DFT results

Q: What does hybrid DFT (HSE06) give for Sc4PtIn3 in P4/mmm?
A: The calculated energy gap is 0.00 eV.

Q: What does SG4 give for a Cd_Si center in trinickel silicide in Pm-3m (on 1 of 8 sublattice sites)?
A: The ΔE_sub is 3.10 eV.

Q: What does HISS give for the (110) surface of Pt3AuZn4 in P4/mmm (6.0 Å film) (remark: doubtful: it includes the strain energy of another functional's geometry)?
A: The surface energy is 1.58 J m-2.

Task: estimate the DFT (r2SCAN) result for a (100)-oriented Zr4ZnIn surface in C2/m (14.6 Å thin film).
Answer: work function Φ 3.66 eV

Task: estimate the DD-RSH-CAM result for a F_i⁰ center in ScMnF5 in C2/c (calculated in a cell of 28 atoms) (remark: doubtful).
Answer: calculated maximum bandgap in the neighbourhood of the Fermi energy 3.604 eV

Task: estimate the DFT (r2SCAN) result for a neutral Se vacancy in a sheet of Sb2SSeTe (20-atom cell, from the pure elements) (remark: doubtful: it includes the strain energy of another functional's geometry).
Answer: energy of formation 1.53 eV

Task: estimate the DFT-PBEsol result for a Bi_Sn center in Au7AgIn2Sn2 in C2/m (on 1 of 4 sublattice sites) (remark: doubtful).
Answer: ΔE_sub 0.27 eV

Task: estimate the hybrid DFT (HSE06) result for a (111)-oriented Mg3Ga surface in Pm-3m (7.5 Å thin film).
Answer: calculated energy gap 0.00 eV

Task: estimate the DFT-PBEsol result for a thin film exposing the (101) face of VCu2 (roughly 10 Å in thickness, a {331} face of the cubic parent, outermost copper substituted with silver).
Answer: work function Φ 4.53 eV

Task: estimate the HSE03 result for a two-dimensional crystal of CoCrS2Br2 in P21/m (number of layers: 2).
Answer: conduction band minimum below the vacuum level 5.21 eV

Task: estimate the PET-OMat-S (machine-learned potential) result for a V_Pt⁰ center (next to 4 Pd and 8 Pt) in Pt6PdSn in P4/mmm (32-atom supercell, elemental reference states).
Answer: energy of formation 1.53 eV

Task: estimate the DFT (LDA) result for Se substituting for Br (next to 2 Ca and 1 Mn) in a sheet of Ca2MnBr6 (1 in 18).
Answer: total magnetic moment per cell 14 Bohr magnetons and largest local magnetic moment (spin contribution) 4.791 Bohr magnetons

Task: estimate the DFT (LDA) result for a thin film exposing the (11-20) face of vanadium aluminium carbide (film thickness ~7 Å, plane indexed on the ordered lattice, Sn replacing the outermost Al atoms).
Answer: work function Φ 4.15 eV

Q: What does hybrid DFT (HSE06) give for a (010)-oriented CsAsH2 surface in Cm (8.9 Å thin film)?
A: The conduction band minimum below the vacuum level is 1.33 eV.

Q: What does hybrid DFT (HSE06) give for a Ge_Si center (site 1 of 2) in Hf2NiSi3 in Fmmm (on 1 of 18 sublattice sites)?
A: The density of states N(E) averaged over approximately EF ± 0.4 eV is 0.192 states/eV per atom.

Task: estimate the DFT-PBEsol result for a (100)-oriented Y8Ag2Ga surface in C2/m (8.4 Å thin film).
Answer: density of states N(E) averaged over approximately EF ± 0.2 eV 1.309 states/eV per atom

Q: What does hybrid DFT (HSE06) give for PtGaSi in F-43m (remark: doubtful)?
A: The density of states N(E) averaged over approximately EF ± 0.4 eV is 0.339 states/eV per atom.

Task: estimate the PET-OMat-S (machine-learned potential) result for a P_Se center in ordered Mg0.25Cd0.75Se in P-43m (on 1 of 16 sublattice sites).
Answer: ΔE_sub 1.80 eV

Q: What does HSE03 give for the (010) surface of Ca2GaAl2 in C2/m (8.9 Å film)?
A: The calculated energy gap is 0.00 eV.

Q: What does SevenNet-l3i5 (machine-learned potential) give for Co4InSn4Pb3 in Amm2?
A: The modulus of rigidity (Hill average) is 18.11 GPa, the E_Hill is 50.70 GPa, the largest normal-mode wavenumber at the simulation cell's Brillouin-zone center is 190.3 cm-1, the mixing enthalpy with respect to P4/mbm CoInSn and P4/mbm CoSnPb is 7.828 meV per atom, the Poisson's ratio (Hill) is 0.400 and the polycrystalline longitudinal sound velocity is 3.284 km/s.

Q: What does DFT-PBEsol give for a Ta_Sr center in tetragonal strontium titanium trioxide (on 1 of 8 sublattice sites) (remark: doubtful: the moment doesn't fit the electron count, so bands are partly filled on this k-mesh)?
A: The total magnetic moment per cell is 1.298 Bohr magnetons and the largest local magnetic moment (spin contribution) is 0.108 Bohr magnetons.

Q: What does HISS give for a (110)-oriented Y3Ru2Au surface in P4/mmm (12.0 Å thin film)?
A: The work function Φ is 3.49 eV.

Q: What does DFT (r2SCAN) give for the (10-10) surface of PdSn in P63/mmc (10.6 Å film)?
A: The nearest-neighbor distance averaged over all atoms is 2.703 Å, the film thickness measured between the outermost atomic centers is 9.137 Å and the shortest interatomic contact is 2.689 Å.

Q: What does PET-OMat-S (machine-learned potential) give for CrV2MoN4 in P3m1?
A: The E_f is -0.85 eV atom⁻¹.